[PBEsol ΔSCF on r²SCAN+rVV10 geometries] clean NiSi(010) (Pnma setting, b the shortest axis), F atom (bonded to Si of the surface) of reacted CF2 (split into CF (on Ni and Si) and F (on Si)), coverage 0.89 per nm² (remark: not checked against measurements; the thin slab distorts; the surface is metastable, as it has a lower form; other products may be lower): ΔEB(F 1s) relative to C-bonded F in CF2 gas with the surface's pre-adsorption work function added = -5.82 eV
[PBEsol ΔSCF on r²SCAN+rVV10 geometries] H-terminated Si(110) (one H per top-layer Si atom), F atom (bonded to Si of the surface; one of 2 alike) of reacted F2 (split into 2 × F (on Si)), coverage 0.80 per nm² (remark: not checked against measurements; other products may be lower): BE(F 1s) − BE(F 1s, F bonded to F in F2 gas) = -6.29 eV
[PBEsol ΔSCF on r²SCAN+rVV10 geometries] (0001) surface of β-Si3N4 with NH2 and NH coverages of 6.0 and 6.0 nm⁻², F atom (in F5W; bonded to W; F-W 1.92 Å) of the adsorbed product of the step N-H* + WF6 → N-WF5* + HF, coverage 0.67 per nm² (remark: not checked against measurements; the product may have lower forms; less sure, as electrons probably drifted into a level that the hole pulls down): F 1s binding energy shift relative to F bonded to W in gas-phase WF6 = -6.05 eV
[PBEsol ΔSCF on r²SCAN+rVV10 geometries] α-cristobalite SiO2(101) with a surface Si–CH3 density of 4.9 nm⁻², F atom (bonded to Si of the surface) of reacted XeF2 (split into CH3FXe (with CH3 from the slab, with no bond to the surface) and F (on Si)), coverage 0.61 per nm² (remark: not checked against measurements; other products may be lower): F 1s binding energy shift relative to F bonded to Xe in gas-phase XeF2 = 0.12 eV
[r²SCAN ΔSCF] monoclinic HfO2 in P21/c, F on O's site next to Si on Hf's site, charge +1, on the O site with 3 Hf at 2.04 to 2.14 Å, atom: F with 2 Hf at 2.12 to 2.22 Å, 3 O at 2.54 to 2.75 Å and 1 Si at 2.57 Å, part of the defect (remark: such values missed their lab check, which had only other elements): F 1s binding energy minus that of fluorine substituting for oxygen in charge state +1 = -1.10 eV, initial-state term of ΔEB(F 1s) (reference: F on the O site, defect charge +1) = -0.98 eV, final-state screening term in ΔEB(F 1s) relative to F_O(q = +1) = -0.12 eV
[RPBE ΔSCF on r²SCAN+rVV10 geometries] pristine RuAl (110) facet, F atom (bonded to B, and to Ru of the surface; one of 2 alike) of intact adsorbed BF3, coverage 1.00 per nm² (remark: not checked against measurements): ΔEB(F 1s) relative to B-bonded F in BF3 gas with the surface's pre-adsorption work function added = -4.33 eV
[PBEsol ΔSCF on r²SCAN+rVV10 geometries] Ir(111)-(2×2) with 0.25 ML of O in fcc sites, F atom (bonded to Ir of the surface) of intact adsorbed ClF3, coverage 0.98 per nm² (remark: not checked against measurements; partly dissociated, with a bond stretched by over 18%; at best metastable, as a reacted form is lower): core-level shift (CLS) of F 1s, after addition of the surface's pre-adsorption work function, with respect to F bonded to Cl and 1.71 Å from its heavy neighbour in the free ClF3 molecule = -3.93 eV
[r²SCAN ΔSCF on r²SCAN+rVV10 geometries] surface-hydroxylated m-ZrO2(-111) (4.5 OH_br/nm²), F atom (bonded to C; one of 6 alike) of intact adsorbed hexafluoroacetylacetone (enol), coverage 0.75 per nm² (remark: not checked against measurements; at best metastable, as a reacted form is lower; a bond of the surface opens): F 1s binding energy shift relative to F bonded to C in gas-phase hexafluoroacetylacetone (1.34 Å from its heavy neighbor) = -1.70 eV, initial-state part of the F 1s shift (relative to F bonded to C in gaseous Hhfac, 1.34 Å from its heavy neighbour) = -0.78 eV, final-state (screening) part of the F 1s shift (relative to F bonded to C in gaseous Hhfac, 1.34 Å from its heavy neighbour) = -0.92 eV
[r²SCAN ΔSCF on r²SCAN+rVV10 geometries] amorphous Al2O3 with a surface fluorine density of 7.2 nm⁻², F atom (bonded to 2 Al of the surface) of reacted XeF2 (split into Xe (with no bond to the surface) and 2 × F (on Al)), coverage 0.90 per nm² (remark: not checked against measurements; one small patch, and a learned potential made the glass; the surface is metastable, as it has a lower form; other products may be lower): F 1s binding energy shift relative to F bonded to Xe in gas-phase XeF2 = 3.58 eV, F 1s binding-energy shift excluding final-state relaxation, relative to F bound to Xe in gaseous XeF2 = 3.44 eV, electronic relaxation part of the fluorine 1s XPS shift, referenced to F attached to Xe in XeF2 vapour = 0.14 eV
[r²SCAN ΔSCF] gallium nitride, fluorine–magnesium complex (F_N–Mg_Ga), charge +1, atom: F with 1 Mg at 2.05 Å and 3 Ga at 2.19 to 2.28 Å, part of the defect (remark: such values missed their lab check, which had only other elements): F 1s binding energy minus that of fluorine substituting for nitrogen in charge state +2 = -0.10 eV, initial-state term of ΔEB(F 1s) (reference: F on the N site, defect charge +2) = -0.37 eV, final-state screening term in ΔEB(F 1s) relative to F_N(q = +2) = 0.27 eV
[RPBE ΔSCF on r²SCAN+rVV10 geometries] adsorbate-free Rh(111), F atom (bonded to 2 Rh of the surface) of reacted NF3 (split into N (on Rh) and 3 × F (on Rh)), coverage 1.01 per nm² (remark: not checked against measurements; other products may be lower): ΔEB(F 1s) relative to N-bonded F in NF3 gas with the surface's pre-adsorption work function added = -7.14 eV
[RPBE ΔSCF on r²SCAN+rVV10 geometries] bare Ru(0001), F atom (bonded to C; one of 3 alike) of intact adsorbed CF3COOH, coverage 0.99 per nm² (remark: not checked against measurements): ΔEB(F 1s) relative to C-bonded F in CF3COOH gas with the surface's pre-adsorption work function added = -2.47 eV